r²SCAN predicts that monoclinic tantalum molybdenum carbide (TaMo<sub>2</sub>C<sub>2</sub>) in P2<sub>1</sub>/c has a magnetic moment of 0.00 μ_B/atom.

r²SCAN gives Sr2AlIrS5 in P2/c a magnetic moment of 0.00 μ_B/atom.

r²SCAN gives trigonal HfMnZn<sub>2</sub> intermetallic in P3m1 (remark: the magnetic order is undecided) a magnetic moment of 0.14 μ_B/atom.

r2SCAN+rVV10 gives rhombohedral nickel titanium telluride (NiTi<sub>2</sub>Te<sub>5</sub>) in R-3m (remark: the magnetic order is undecided) a magnetic moment of 0.01 μ_B/atom.

r2SCAN+U predicts that orthorhombic magnesium nickel manganese oxide (MgNiMnO<sub>4</sub>) in Pmma has a magnetic moment of 0.00 μ_B/atom.

r²SCAN gives cubic NbCo intermetallic in Pm-3m a magnetic moment of 0.93 μ_B/atom.

HSE predicts that monoclinic bismuth scandium molybdenum oxide (Bi<sub>3</sub>ScMo<sub>2</sub>O<sub>12</sub>) in C2/c has a magnetic moment of 0.00 μ_B/atom.

r²SCAN gives trigonal Ca<sub>2</sub>MgCdAs<sub>2</sub>Cl<sub>2</sub> in P3m1 a magnetic moment of 0.00 μ_B/atom.

GGA-PBEsol predicts that tetragonal Mo(N<sub>3</sub>)<sub>2</sub>N in P4mm has a magnetic moment of 0.00 μ_B/atom.

r2SCANh gives CrNb12O9 in I4mm a magnetic moment of 0.00 μ_B/atom.

r2SCAN+rVV10 predicts that monoclinic tantalum cobalt copper arsenide (TaCo<sub>3</sub>CuAs<sub>4</sub>) in P2<sub>1</sub>/m (remark: the magnetic order is undecided) has a magnetic moment of 0.06 μ_B/atom.

r²SCAN gives monoclinic MgAl<sub>2</sub>SiO<sub>6</sub> in P2/c a magnetic moment of 0.00 μ_B/atom.

GGA-PBEsol predicts that cubic vanadium manganese iron carbide (V<sub>3</sub>MnFe<sub>2</sub>C) in Fd-3m has a magnetic moment of 0.00 μ_B/atom.

r²SCAN gives cubic copper vanadium selenide (CuV<sub>2</sub>Se<sub>4</sub>) in Fd-3m a magnetic moment of 0.44 μ_B/atom.

r2SCAN+U predicts that triclinic iron indium hafnium oxide (FeInHf<sub>2</sub>O<sub>6</sub>) in P-1 (remark: the magnetic order is undecided) has a magnetic moment of 0.40 μ_B/atom.

r²SCAN predicts that orthorhombic Fe<sub>2</sub>Ga<sub>3</sub>Al<sub>5</sub> intermetallic in Pmmn has a magnetic moment of 0.00 μ_B/atom.